First-principles data

Calculations on orthorhombic Sr2BiInS5 (Cmc21) with AM05 (remark: doubtful: it includes the strain energy of another functional's geometry) yield an E_f of -1.35 eV/atom. Calculations on K2RbScI6 (R3) with HSE06 (remark: doubtful: it includes the strain energy of another functional's geometry) yield an E_f of -1.61 eV/atom. Calculations on monoclinic Pb3HgSn2S6 (C2/m) with PBEsol yield an E_f of -0.44 eV/atom. Calculations on rhombohedral ordered Cd0.4Zn0.6S0.6Te0.4 (R3m) with PBEsol yield an E_f of -0.52 eV/atom. With HSE06, we obtain for tetragonal Hf2Pb (I4/mmm) an E_f of -0.14 eV/atom. Calculations on hexagonal Ca2SrI6 (P-62m) with vdW-DF2 yield an E_f of -1.88 eV/atom. Calculations on orthorhombic Ga5AlN6 (C222) with LDA (remark: doubtful: it includes the strain energy of another functional's geometry) yield an E_f of -1.11 eV/atom. Calculations on monoclinic bismuth orthoniobate (Cm) with MACE-MPA-0 (machine-learned potential) yield an E_f of -2.18 eV/atom.